* Cd1 In3 Mg2 Sc6 (space group C2/m, monoclinic): WC density of states within about 0.4 eV of the Fermi level 0.913 states/eV per atom
* Al4 Mn1 Ni2 (space group R-3m, rhombohedral), Zn(Ni) center, 1 in every 8 substituted: hybrid DFT (HSE06) (remark: doubtful: the cells may be in different spin or electronic states, so their differences needn't come from the stated change) density of states within about 0.4 eV of the Fermi level 0.245 states/eV per atom, spin polarisation near the Fermi level -2.02 %, net spin moment of the cell 11.66 μB
* Ba1 Pt1 Sr1 Zn1 (space group R3m, rhombohedral), Ca(Sr) center, 1 in every 7 substituted: AM05 density of states within about 0.4 eV of the Fermi level 0.594 states/eV per atom
* Fe9 O10 (space group P-1, triclinic): r2SCAN+rVV10 (remark: not the ground state) density of states within about 0.4 eV of the Fermi level 0.308 states/eV per atom, spin polarisation near the Fermi level -99.96 %, largest spin moment on one atom 3.752 μB
* Ca1 Co2 Ge1 Si1 (space group I4mm, tetragonal), Zn(Si) center, 1 in every 5 substituted: r2SCAN+rVV10 density of states within about 0.4 eV of the Fermi level 0.471 states/eV per atom
* S4 Sn2 Te2 Ti1 (space group Cm, monoclinic): r2SCAN+D3(BJ) density of states within about 0.4 eV of the Fermi level 0.212 states/eV per atom, shear modulus (Hill average) 10.99 GPa, Young's modulus (Hill average) 28.91 GPa, highest zone-centre vibration of the computed cell 347.5 cm⁻¹, Poisson's ratio (Hill average) 0.316
* Al4 Pt1 Ru1 (space group R-3m, rhombohedral), Si(Al) center (4-fold site), 1 in every 16 substituted: mBEEF density of states within about 0.4 eV of the Fermi level 0.425 states/eV per atom
* Co1 Fe3 Ni8 (space group Fmmm, orthorhombic): DFT (PBEsol) density of states within about 0.4 eV of the Fermi level 0.933 states/eV per atom, spin polarisation near the Fermi level -52.92 %, largest spin moment on one atom 2.780 μB
* diniobium carbide (space group P-3m1, trigonal), Pb(Nb) center, 1 in every 18 substituted: DFT (r2SCAN) density of states within about 0.4 eV of the Fermi level 0.384 states/eV per atom
* Li3 Nb4 O12 Sr1 (space group Im-3, cubic), neutral v(O) center, supercell of 40 atoms: DFT-LDA density of states within about 0.4 eV of the Fermi level 0.216 states/eV per atom
* ordered PtSe1.5Te0.5 (space group P1, triclinic): HSE06+D3(BJ) density of states within about 0.4 eV of the Fermi level 0.200 states/eV per atom
* Ti2AlC MAX phase (space group P6_3/mmc, hexagonal), Pb(Al) center, doped with 25% lead: DFT-LDA density of states within about 0.4 eV of the Fermi level 0.385 states/eV per atom